Calculated properties

DFT-PBEsol gives Cu solute at the Σ9(221)[1-10] STGB in bcc Mo (one solute atom per 0.89 nm²) (remark: the same calculation in r2SCAN missed its lab check) an E_seg at the most favorable segregation site, relative to a substitutional site in bulk Mo (negative if bound) of -1.37 eV.